Within PBE+D3(BJ), ordered In₀.₂₅Ga₀.₇₅Te₀.₂₅Se₀.₇₅ [#156] (+1.2% [1-100]/[11-20] shear strain) (remark: without LO-TO splitting) is found to have a highest-frequency Γ mode without LO–TO splitting of 289 cm⁻¹.